With r²SCAN+rVV10, we obtain for Rb4K6Tl5Cl15 (P4/mmm) a ΔH$_{f}$ of -1.9 eV/atom.

With r²SCAN+rVV10, we obtain for LiH$_{2}$SeI (No. 51) a net magnetic moment μ of 0.0 μ_B/atom.

With DFT (r2SCAN), we obtain for LiBF$_{4}$ (No. 88) a static k value of 4.

With PET-OMat, anharmonic (SCPH), at 300 K (on a structure that the potential relaxed and DFT didn't), we obtain for TlAcF6 (R-3) (temperature: 300) a SCPH atomic volume at room temperature using a machine learning interatomic potential of 14.53 A^3/atom.

With DFT (r2SCAN), we obtain for AgYS$_{2}$ (No. 109) a maximum eigenvalue of the hole effective-mass tensor of 5.01 mₑ, a VB1–VB2 splitting at the VBM of 0.00 eV and a p-type N$_{v}$*K* of 6.2.

With r²SCAN+rVV10, we obtain for Lu$_{2}$Al (No. 140) a calculated density of 8.25 g/cm^3, an energy relative to the most stable decomposition products of 97 meV atom⁻¹, a cohesive energy of 4.54 eV/atom and a total density of states (TDOS) at E$_{F}$ of 0.91 per eV per atom.

Calculations on AcRu2As2 (I4/mmm) with PBEsol with the coupling to phonons yield a Sommerfeld constant γ of 13.01 mJ/(mol K²).

Calculations on NaNbWO6 (R3) with DFT (r2SCAN) yield a net magnetic moment μ of 0.0 μ_B/atom.